DFT results

| formula | system | method | remark | ¹⁷O QCC (C_Q) [MHz] | EFG tensor asymmetry |
|---|---|---|---|---|---|
| amorphous InGaZnO$_4$ with a low mass density of 5.53 g cm⁻³ | O atom (bonded to 1 In, 1 Ga and 1 Zn at 1.85 to 2.05 Å), non-defective cell, melt-quench realization 2 | DFT (r2SCAN) | such values missed their lab check; a learned potential made the glass | 4.60 | 0.44 |